Simulation summary

Compound, Symmetry, Functional, Result, observed
MgHg2CdTe4, I-42m, HSE, calculated direct gap E_g^dir 1.11 eV; bandgap calculated with spin–orbit coupling (SOC) 0.82 eV; calculated direct band gap with SOC 0.82 eV, -
Ac₂AsH₃, "C2/m, No. 12", HSE, calculated direct gap E_g^dir 1.91 eV; bandgap calculated with spin–orbit coupling (SOC) 1.73 eV; calculated direct band gap with SOC 1.88 eV, -
Mg₃NiO₄, "Cmmm, No. 65", r2SCAN+U, calculated direct gap E_g^dir 4.15 eV, -
Ca₂AgF₆, "P4₂/mnm, No. 136", r²SCAN, calculated direct gap E_g^dir 0.87 eV, -
GeO₂, "C2, No. 5", r²SCAN, calculated direct gap E_g^dir 4.14 eV, "GeO2 (rutile, P42/mnm): band gap = 4.6 eV"
ZnIn₂Te₂Se₂, "C2, No. 5", HSE, calculated direct gap E_g^dir 1.49 eV; bandgap calculated with spin–orbit coupling (SOC) 1.34 eV; calculated direct band gap with SOC 1.34 eV, -
Zr₃Ni₄Bi₄, "I4̄2m, No. 121", HSE, calculated direct gap E_g^dir 1.27 eV; bandgap calculated with spin–orbit coupling (SOC) 0.58 eV; calculated direct band gap with SOC 1.12 eV, -
NiCoCr₄S₈, "F4̄3m, No. 216", HSE, calculated direct gap E_g^dir 1.77 eV, -
FrRb₄I₅, "R3̄m, No. 166", HSE, calculated direct gap E_g^dir 4.78 eV; bandgap calculated with spin–orbit coupling (SOC) 4.44 eV; calculated direct band gap with SOC 4.44 eV, -
BaHgS₂, "Pmc2₁, No. 26", HSE, calculated direct gap E_g^dir 2.04 eV; bandgap calculated with spin–orbit coupling (SOC) 1.95 eV; calculated direct band gap with SOC 2.01 eV, -
RbBiCl₁₄, "P1, No. 1", HSE, calculated direct gap E_g^dir 3.72 eV; bandgap calculated with spin–orbit coupling (SOC) 3.66 eV; calculated direct band gap with SOC 3.66 eV, -
ordered Cs₀.₆₂₅Rb₀.₃₇₅Br, "R3̄m, No. 166", HSE, calculated direct gap E_g^dir 5.50 eV; bandgap calculated with spin–orbit coupling (SOC) 5.33 eV; calculated direct band gap with SOC 5.33 eV, -
Rb5PaSe5, C2/m, HSE, calculated direct gap E_g^dir 2.62 eV; bandgap calculated with spin–orbit coupling (SOC) 2.32 eV; calculated direct band gap with SOC 2.32 eV, -
C₁₀H₉NO₄, "P1̄, No. 2", HSE, calculated direct gap E_g^dir 3.23 eV; bandgap calculated with spin–orbit coupling (SOC) 3.15 eV, -
Na₂ZnGe₂S₆, "Cc, No. 9", HSE, calculated direct gap E_g^dir 3.49 eV; bandgap calculated with spin–orbit coupling (SOC) 3.49 eV, band gap = 3.25 eV
Ca₂ZrSe₄, "Pbam, No. 55", r2SCAN+rVV10, calculated direct gap E_g^dir 1.11 eV, -
CaRh₂O₄, "Pnma, No. 62", HSE, calculated direct gap E_g^dir 2.77 eV; bandgap calculated with spin–orbit coupling (SOC) 2.76 eV, -
AgAlCr₄Se₈, "F4̄3m, No. 216", HSE, calculated direct gap E_g^dir 1.40 eV, -
BaWO₄, "I4₁/amd, No. 141", r²SCAN, calculated direct gap E_g^dir 5.05 eV; bandgap calculated with spin–orbit coupling (SOC) 5.01 eV, -
C₁₄H₁₈N₄Se₂, "P1̄, No. 2", r2SCAN+rVV10, calculated direct gap E_g^dir 2.68 eV, -
K3Ce2TiSe6, C2/m, HSE, calculated direct gap E_g^dir 2.25 eV, -
CsAgLaCl₅, "C2/c, No. 15", HSE, calculated direct gap E_g^dir 4.88 eV; bandgap calculated with spin–orbit coupling (SOC) 4.78 eV, -
Na₂YTiS₄, "P2/m, No. 10", HSE, calculated direct gap E_g^dir 1.99 eV, -
Cs₃Ca₂InCl₉, "P3̄m1, No. 164", HSE, calculated direct gap E_g^dir 1.21 eV, -